Computed values

When the (1 1 0) BCuHg2Se4 surface in I-42m is calculated with r²SCAN (remark: perhaps lowered by a distortion), the surface formation energy is 0.22 J m⁻². We ran r²SCAN on the (1 0 1) surface plane of beryllium gallium telluride (BeGa2Te4) in I-4 (remark: may be polar) and found that its surface formation energy is 0.39 J m⁻². We ran r2SCAN+rVV10 on the (2 2 1) surface plane of thallium niobium selenide (Tl3NbSe4) in I-43m (remark: perhaps lowered by a distortion) and found that its surface formation energy is 0.36 J m⁻². We ran r2SCAN+rVV10 on the (0 1 1) Ba3Ca2O12SrW2 surface in P1 and found that its surface formation energy is 1.37 J m⁻². We ran r²SCAN on the (170) surface of VCoB3 in Cmcm (no spin) and found that its surface formation energy is 2.88 J m⁻². When the (01-11) surface plane of hafnium niobium indium carbide (HfNbInC) in P-3m1 is calculated with r²SCAN, the surface formation energy is 2.04 J m⁻². When the (110) surface of BaAl3Si in I4mm is calculated with r²SCAN, the surface formation energy is 0.80 J m⁻². We ran r²SCAN on the (1 0 3) defect chalcopyrite In2Te4Zn surface and found that its surface formation energy is 0.40 J m⁻². When the (10-10) surface plane of strontium tantalum nitride (SrTa2N3) in P6_3/mcm is calculated with r²SCAN, the surface formation energy is 0.65 J m⁻². When the (1 3 1) m-Li2O3Zr surface is calculated with r²SCAN, the surface formation energy is 0.98 J m⁻². When the (1 1 1) surface plane of lead telluride (PbTe2) in I4/mcm is calculated with r2SCAN+rVV10, the surface formation energy is 0.38 J m⁻². We ran r²SCAN on the (21-31) surface of K3AuS2 in R-3c (remark: may be polar) and found that its surface formation energy is 0.36 J m⁻². When the (11-20) surface of Co3InSn2 in P6/mmm is calculated with GGA-PBEsol, the surface formation energy is 1.59 J m⁻². When the (11-20) wurtzite MgTe surface is calculated with r2SCAN+rVV10, the surface formation energy is 0.44 J m⁻². We ran r²SCAN on the (1 1 2) surface plane of Au-Pb compound Au4Pb3 in Cmcm (remark: perhaps lowered by a distortion) and found that its surface formation energy is 0.52 J m⁻². We ran r²SCAN on the (110) surface of Ag2Mo3Te3O16 in C2 and found that its surface formation energy is 0.22 J m⁻². When the (100) surface of Rb2KInF6 in Fm-3m is calculated with r²SCAN, the surface formation energy is 0.31 J m⁻². When the (100) surface of Ge3Te4 in C2/m is calculated with r²SCAN, the surface formation energy is 0.04 J m⁻². We ran r²SCAN on the (0 1 0) surface plane of lithium lanthanum silicide (Li2La2Si3) in Cmcm and found that its surface formation energy is 1.08 J m⁻². When the (1 0 0) surface plane of palladium sulfide (PdS) in P4_2/mmc is calculated with r²SCAN, the surface formation energy is 0.87 J m⁻². When the (0 0 1) surface plane of Fe-Co-Al compound Fe5Co6Al in I4/mmm is calculated with r²SCAN, the surface formation energy is 2.72 J m⁻². We ran r²SCAN on the (10-11) surface of La5Si3O13 in P63/m and found that its surface formation energy is 0.81 J m⁻². When the (1 1 0) Ga2PSb surface in I-42d is calculated with r²SCAN, the surface formation energy is 0.68 J m⁻². When the (310) surface of NaIr4Sb12 in Im-3 is calculated with r²SCAN, the surface formation energy is 0.95 J m⁻². When the (3 1 1) surface plane of Zr-Ni-Pt compound ZrNi4Pt in F-43m is calculated with r²SCAN, the surface formation energy is 2.37 J m⁻². When the (113) surface of CaAg6Ge2 in P4/mmm is calculated with r2SCAN+rVV10, the surface formation energy is 1.07 J m⁻². When the (3 1 1) surface plane of Tm-Ni-Al compound Tm4NiAl in F-43m (nonmagnetic calculation) is calculated with r²SCAN, the surface formation energy is 1.33 J m⁻². When the (0 1 0) surface plane of strontium copper scandium telluride (SrCuScTe3) in Cmcm is calculated with r²SCAN, the surface formation energy is 0.45 J m⁻². When the (1 1 1) Ag2HgS3SiTe surface in Cm is calculated with r2SCAN+rVV10, the surface formation energy is 0.41 J m⁻². We ran r²SCAN on the (12-32) surface plane of Hf-Au-Al compound Hf2AuAl3 in R-3m and found that its surface formation energy is 1.94 J m⁻². We ran r²SCAN on the (1 0 0) surface plane of Ta-Mn compound Ta8Mn in I4/mmm (nonmagnetic calculation) and found that its surface formation energy is 2.71 J m⁻². When the (001) surface of Mn7InN2 in P4/mmm is calculated with r²SCAN, the surface formation energy is 1.08 J m⁻².